Computed values

Compound, Symmetry, Case, Theory, Remark, E_form [eV/atom]
PbHgSSe, P2/m, -, PBEsol, -, -0.28
Al4CoTi2, "Cm, no. 8", -, PET-OMat-S (machine-learned potential), -, -0.31
IrCo2CuAl4, R-3m, -, LDA, -, -0.62
Nb2Ti2Si3, "R-3m, no. 166", -, r2SCAN, -, -0.31
Pd12Mn3Zr, "P4/mmm, no. 123", -, SevenNet-0 (machine-learned potential), -, -0.37
AlV3, "P63/mmc, no. 194", -, PET-OMAD-S (machine-learned potential), -, -0.07
InNiCo2, "P4/mmm, no. 123", -, PBEsol, -, 0.15
Sn4Zn4PNAs6, "P1, no. 1", -, BEEF-vdW, doubtful: it includes the strain energy of another functional's geometry, -0.08
Cu3Mo4, "Fmmm, no. 69", -, PBEsol, -, 0.22
C12H24P2Te2, "P-1, no. 2", -, MS-PBEl, doubtful: it includes the strain energy of another functional's geometry, -0.07
InGaPAs, "Pmm2, no. 25", -, RPA@r2SCAN, -, -0.37
Al2AgPd6, "Fmmm, no. 69", -, r2SCAN, doubtful: it includes the strain energy of another functional's geometry, -0.54
Sb4S3, "R-3m, no. 166", -, r2SCAN+D3(BJ), -, -0.19
Ca4As2ClI, "R3m, no. 160", "R3m-ordered, unlike-pair fraction 10%", LDA, doubtful: it includes the strain energy of another functional's geometry, -1.53
InAgMgSe2S, "P1, no. 1", "P1-ordered, unlike-pair fraction 56%", PBEsol, -, -0.67
AuMgF5, "P-1, no. 2", -, LDA, doubtful: it includes the strain energy of another functional's geometry, -2.20
Ga3Al2As5, "Imm2, no. 44", -, revTPSS, doubtful: it includes the strain energy of another functional's geometry, -0.37
Ir2ZnGe, "Fm-3m, no. 225", -, r2SCAN, -, -0.20
Ru3Nb, "P63/mmc, no. 194", -, PBEsol, -, -0.12
HgZn3S2Se2, "R3m, no. 160", -, SevenNet-0 (machine-learned potential), -, -0.58
Ni2W3Ta, "Cmmm, no. 65", -, LDA, -, 0.00
In4Al2Ca3, "C2/m, no. 12", -, AM05, doubtful: it includes the strain energy of another functional's geometry, -0.37
La4Y2Ge3Se3, C2/m, -, vdW-DF3-opt1, doubtful: it includes the strain energy of another functional's geometry, -1.46
Li5PS4Cl2, "Amm2, no. 38", -, PBEsol, -, -1.26
Na2La2BiCl5, I4/mmm, -, r2SCAN+D3(BJ), -, -1.97
CdAlCl5, Immm, -, HSE06, -, -1.26
Sn2Cd2AsSb3, "C2, no. 5", -, PBEsol, -, -0.01
Ba2MgRhO6, Fm-3m, -, rSCAN, not the ground state; doubtful: it includes the strain energy of another functional's geometry, -2.24
SrAgZn, P-62m, -, PET-MAD-S 1.6 (machine-learned potential), -, -0.22
AlCoAg14, Cmmm, -, HSE06, doubtful: it includes the strain energy of another functional's geometry, 0.02
InSc3, "Pm-3m, no. 221", -, PBEsol, -, -0.31
Ga2Zr3, "P4/mbm, no. 127", -, vdW-DF3-opt2, doubtful: it includes the strain energy of another functional's geometry, -0.57